DFT results

Compound; Case; Functional; Remark; Result
Ga-doped wurtzite Al0.67Sc0.33N with Ga on 8.33% of cation sites; (0001) layer under equibiaxial strain of 0%, one Al28Sc16Ga4N48 special quasi-random cell, domain-wall-free polarity inversion through the h-BN-like layered structure; r²SCAN+rVV10; not checked against measurements; "energy barrier for polarization reversal 244.8 meV per formula unit; energy of the switched state relative to the initial state, with the dopant sites unchanged 2.0 meV per formula unit"
vacancy-compensated Ga-doped Pca2₁ Hf0.5Zr0.5O2, Ga on 6.25% of cation sites and vacancies on 1.56% of O sites; uniform cation-plane-crossing switching path through Pbcm (oxygen crosses), (001) film, ε_biax = -3%, one quasirandom Hf15Zr15Ga2O63 cell; PBEsol; not checked against measurements; "energy barrier for polarization reversal 100.7 meV per formula unit; energy of the switched state relative to the initial state, with the dopant sites unchanged 8.9 meV per formula unit; P_s along c (ΔP/2) 68.9 μC/cm2"
B-doped wurtzite AlN with B on 20.8% of cation sites; stress-free, single Al38B10N48 special quasirandom structure, collective polarization reversal through the hexagonal-BN-like intermediate; PBEsol; not checked against measurements; "energy barrier for polarization reversal 301.4 meV per formula unit; energy of the switched state relative to the initial state, with the dopant sites unchanged 0.4 meV per formula unit"
Sc-doped wurtzite GaN with Sc on 16.7% of cation sites; (0001) film biaxially strained by -3%, one Ga40Sc8N48 SQS, P reversal in 48 f.u., lowest path found, path unconstrained; HSE06 on r²SCAN+rVV10 geometries; not checked against measurements; energy barrier for polarization reversal 106.0 meV per formula unit